Calculated properties

Experiment gives Ge3N4 (P63/m) a bulk modulus of 218 GPa (β). According to r2SCAN, β-Ge3N4 (P63/m, hexagonal) has a bulk modulus K of 199 GPa. At the r2SCAN+rVV10 level, Bi4O4I3Cl (Amm2) shows a net spin moment of 0.00 Bohr magnetons per atom.